compound, symmetry, system, theory, remark, result
elementary step *Al(N(CH3)2)2I → *Al(N(CH3)2)2 + *I over the Al-terminated Al3Ta (110) facet, -, -, harmonic transition-state theory on r2SCAN+rVV10//rev-vdW-DF2, the same calculation in rev-vdW-DF2 missed its lab check on barriers, "log10 k_f(200 °C) in s⁻¹ 7.4; log10 k_f(300 °C) in s⁻¹ 8.3; log10 k_f(400 °C) in s⁻¹ 9.0; log10 of the reverse rate constant in s⁻¹ at 300 °C, per site at unit coverages 12.0; log10 of the reaction probability per gas-surface collision at 300 °C 0.0"
polar orthorhombic (Pca21) Hf0.5Zr0.5O2 with C on 12.5% of the cation sites, -, "stress-free, one quasi-random Hf14Zr14C4O64 cell", HSE06, linear only in small fields, "⟨ε^S⟩, static relative permittivity 22.5; ε_a at fixed strain (static, long axis) 18.1; strain-clamped static dielectric constant ε_bb 21.1; static dielectric constant along the polar c axis at fixed strain 28.3"
the gas-phase dissociative ionization e⁻ + Htriaz → (CH3)2CHNN⁺ (as loosely held pieces) + NHiPr + 2 e⁻, -, "parent molecule: 1,3-diisopropyltriazene", r2SCAN-D4//ωB97X-D3(BJ), -, reaction threshold energy from thermochemistry at 0 K 8.42 eV
RhBe, Pm-3m, r2SCAN structure, PBEsol + Boltzmann transport with a constant mean free path, the same calculation in r2SCAN missed its lab check, apparent charge-carrier density from the modulus of the mean Hall constant at 295 K 4.50 ×10²² cm⁻³; Hall mobility μ_H at 295 K per nanometer of mean free path 2.63 cm² V⁻¹ s⁻¹
SiH3Cl(a) → SiH2Cl(a) + H(a) on Si-terminated t-MoSi2(112) predosed to a coverage of 12.1 O atoms/nm², -, slab area 1.24 × 10⁻¹⁴ cm² per cell, rev-vdW-DF2, the layer has a lower arrangement that the search missed; the surface itself rearranges; may include a further rebuilding of the surface, d(Si–H) at the transition state for the bond being cleaved 1.79 Å; magnitude of the imaginary frequency at the transition state in the rigid-slab approximation 487 cm^-1; net QTAIM charge on the adsorbate in the transition state -0.28 e; ZPE correction to the forward barrier -0.09 eV
C in place of one Si atom 1.5 Å below the Si-terminated IrSi(011) surface, -, axes b < a < c, BEEF-vdW on rescaled rev-vdW-DF2 geometries, the same calculation in rev-vdW-DF2 missed its lab check on pure metals, "energy cost of replacing one silicon atom by carbon, relative to gaseous CH4 less 2 H2 and to solid silicon 4.75 eV; impurity segregation energy, E(this site) − E(same site type 4.5 Å deep) -0.36 eV"
CH3 adsorbate on Al-terminated RuAl(100) bearing 16.7 O atoms nm⁻², -, slab area 1.07 × 10⁻¹⁴ cm² per cell, rev-vdW-DF2, the surface itself rearranges; the layer rearranges into a lower form than its reference; an adsorbed state may be short-lived; the layer has a lower arrangement that the search missed, minimum bond length from adsorbed-species carbon to surface aluminum 2.04 Å; longest C-H bond length in the adsorbate 1.12 Å
cyclo[CH(SiH)CHCHCHCH]* on Ni-terminated δ-Ni2Si(100) (b < a < c setting), -, -, optB88-vdW//rev-vdW-DF2, the same calculation in rev-vdW-DF2 missed its lab check, formation energy w.r.t. SiH4(g) + CH4(g) + H2(g) 3.70 eV
isolated neutral Ba–Hg diatomic system, -, "collision treated classically, repulsive wall only, lowest state found, as a function of relative translational energy", scalar-relativistic MP2, not checked against measurements, diffusion cross-section Q⁽¹⁾ at E = 100 eV 6.10 Å²; diffusion cross-section Q⁽¹⁾ at E = 300 eV 3.99 Å²
"Si-doped t-HfO2 (P42/nmc) with 6.25% cation substitution and 1.56% of O sites vacant, the vacancies left uncompensated", -, "fully relaxed Hf30Si2O63 supercell, one special quasi-random structure", HSE06, "not checked against measurements; the tetragonal cell is distorted, and is tetragonal only on average", "pseudocubic lattice parameter, shortest axis 5.033 Å; intermediate pseudocubic lattice parameter 5.054 Å; largest of the three pseudocubic cell lengths 5.193 Å"
gas-phase dissociative electron attachment e⁻ + YCl2(OEt) → YCl2⁻ + OEt, -, -, CCSD(T)//ωB97X-D3(BJ), not checked against measurements; a structure keeps a stray imaginary mode, reaction threshold energy from thermochemistry at 0 K 3.52 eV
substitutional Bi on the Ti site in amorphous Ti42C17N41, -, site-averaged, r²SCAN, not checked against measurements; a learned potential made the glass, substitutional defect formation energy (bulk Bi and bulk Ti reservoirs) 7.12 eV
HfZrO4, P21, "As on O's site, an ordered alloy, on the 2a site with 2 Zr + 1 Hf + 1 O neighbours at a mean 2.21 Å, with the pure elements as reservoirs", rev-vdW-DF2 with HSE06 band edges, not checked against measurements, midgap formation energy 8.74 eV; defect charge state q (E_F at midgap) 1 e
"OH-covered Cu2O(100) (5.6 bridging OH per nm²), a model for native Cu oxide", -, "reaction O-[C4H12NSi]* + MoCl5 → O-MoCl4* + [C4H12NSi]Cl at a full inhibitor layer of bis(dimethylamino)dimethylsilane (bound by SiMe2(NMe2)2 + H* → SiC4H12N* + C2H7N; 1.4 per nm²), less one molecule per cell,, cell footprint 1.43 nm², gas pressure set to 10 Pa", transition-state theory on HSE06-D3(BJ)//r2SCAN+rVV10, not checked against measurements; its electronic state is in doubt; with estimated vibrations, log10 of the rate constant from the adsorbed state in s⁻¹ at 400 °C -10.5
an intermediate of the gas-phase ligand exchange Ir(acac)(CO)2 + SiH2Cl2 → IrCl(CO)2 + SiH2ClOC(CH3)(CHC(CH3)(O)), -, "singlet, with both the old and the new bonds; acac: acetylacetonate", r2SCAN-D4//ωB97X-D3(BJ), not checked against measurements, enthalpy relative to the separated reactants at 298 K 86.4 kJ mol⁻¹
substitutional chlorine impurity (Cl_O) in an amorphous oxide of In and Ga in the atomic ratio 1:2, -, "Fermi level at the conduction band edge, reference states ½Cl2 and ½O2, oxygen site with original nearest neighbors Ga (1.83 Å) and In (2.06, 2.15 Å)", r²SCAN, a learned potential made the glass; not checked against measurements; one site in one model; in a larger cell the conduction band may take its electrons, energy required to form the defect in charge state -1 3.16 eV
atomic H on the ferromagnetic Co(0001) surface, -, "2.1 H/nm², most stable site", rev-vdW-DF2, -, height of H relative to the top atomic plane of the clean surface 1.00 Å; H–Co nearest-neighbour distance 1.74 Å; net Bader charge of H -0.27 e; change in the slab's magnetic moment -0.2 μB
amorphous InGaZnO_x (In/Ga/Zn molar ratio 1/3/6), -, "O atom (neighbours Zn at 1.92 Å (which has 5 O), Zn at 1.94 Å (4 O), Zn at 1.99 Å (5 O), Zn at 2.00 Å (5 O); 2.33 Å from the defect) at interstitial H (charge 0; as H on metal; nearest metals Zn at 1.8 Å, Zn at 2.4 Å, Ga at 2.7 Å, Ga at 2.8 Å and In at 3.3 Å)", r²SCAN, a learned potential made the glass; the structure isn't a minimum in HSE06; this form is never the stable one in HSE06, ¹⁷O isotropic hyperfine coupling constant -58.0 MHz; ¹⁷O hyperfine principal value (smallest in magnitude) -34.0 MHz; intermediate-magnitude principal component of the oxygen-17 hyperfine interaction -35.0 MHz; principal ¹⁷O hyperfine coupling constant of largest magnitude -106 MHz
native-oxide Si-H bond rupture by H3PO4 in aqueous media (Si(OSiH3)3-H cluster model of the oxide on silicon), -, "3 extra explicit H2O, [etchant] = 1 M, associative pathway", PBE0-D3(BJ)/SMD//B3LYP-D4, this method missed its lab check, Gibbs energy change ΔG for forming the prereaction complex from the separated reactants at 25 °C 33.4 kJ mol⁻¹; Gibbs free energy change for forming the intermediate adduct from the separated reactants at 25 °C 62.5 kJ mol⁻¹; G(TS2) − G(separated reactants) for the Si–H bond-breaking and H-transfer step at 25 °C 97.8 kJ mol⁻¹; Gibbs free energy of the product complex relative to the separated reactants at 25 °C -63.7 kJ mol⁻¹
amorphous In2O3, -, "In atom (bonded to 6 O; 3.84 Å from the defect) at an O vacancy holding one H (charge +1; as H on metal; the missing O was bonded to 3 In; nearest metals In at 1.9 Å, In at 2.3 Å, In at 2.4 Å, In at 3.4 Å and In at 4.0 Å)", r²SCAN, "such values missed their lab check, which had only other elements; a learned potential made the glass", ¹¹⁵In C_Q -193 MHz; asymmetry parameter η of the electric field gradient tensor 0.57
"one Y atom on an ideal, vacancy-free InSe ML membrane (freestanding)", -, -, HSE06+rVV10 on r2SCAN+rVV10 geometries, the same calculation in r2SCAN+rVV10 missed its lab check; may not be converged; a lower state that displaces an atom of the sheet isn't counted, "binding energy at the global-minimum site with respect to the free atom, positive if bound 4.03 eV"
CSi, #216, "90° Shockley partials, Burgers vector 1/6⟨112⟩, line along ⟨110⟩, glide plane (111), core structure: glide set, with the double-period reconstruction, dipole array with cores 15 Å apart", r²SCAN, not checked against measurements, "smallest bond angle in the carbon-core dislocation structure 92 degrees; maximum bond angle at the C core 136 degrees; minimum relative change in atomic Voronoi volume at the C core, relative to bulk -8.1 %; maximum change in atomic Voronoi volume relative to bulk at the C core 7.3 %"
"α-Al2O3 (surface orientation (0001), no adsorbates)", -, "ordered monolayer of the carboxylic acid C3H6O2 (R-COOH → RCOO* + H*, R = ethyl, H* on a surface anion)", r2SCAN+rVV10 on rev-vdW-DF2 geometries, "not checked against measurements; a small difference, which magnifies errors; at one density or more, a surface atom has sunk, which raises the work function, and another form may be as low", reaction energy per additional molecule as coverage goes from 2.56 to 3.41 nm⁻² (negative if favourable) -2.7 eV; reaction energy per additional molecule as coverage goes from 3.41 to 5.11 nm⁻² (negative if favourable) -2.3 eV
otherwise H-covered Si(001)-2×1, -, "reaction CH3* + H* → CH4(g) (recombinative desorption) at the two atoms of one dimer (Si-CH3 and Ge-H), 2.36 nm² cell", r2SCAN+rVV10, other bonds change too; the surface rearranged as it relaxed, "zero-point correction to the activation barrier -0.08 eV; zero-point correction to ΔE_rxn, to the separated products 0.00 eV"